Calculated properties

Crystal & System & Functional & Remark & ¹⁷O NMR quadrupolar coupling parameter C_Q [MHz] \\
\hline
amorphous indium gallium oxide with an atomic In:Ga ratio of 1:5 & O atom (bonded to 3 Ga; 3.51 Å from the defect) at an O vacancy (charge +2; the missing O was bonded to 3 Ga; nearest metals Ga at 1.7 Å, Ga at 2.1 Å, Ga at 2.2 Å, Ga at 2.5 Å and Ga at 3.3 Å) & LAK on r²SCAN geometries & such values missed their lab check; a learned potential made the glass & 4.49 \\
amorphous InGaZnO$_4$ quenched at 3 K/ps & O atom (bonded to 1 In and 2 Ga; 3.66 Å from the defect) at an O vacancy (charge +2; the missing O was bonded to 2 In and 2 Zn; nearest metals Zn at 2.1 Å, In at 2.2 Å, In at 2.3 Å, Zn at 2.5 Å and Ga at 2.7 Å) & HSE06 on r²SCAN geometries & such values missed their lab check; a learned potential made the glass; includes a lasting rearrangement of the glass & 5.44 \\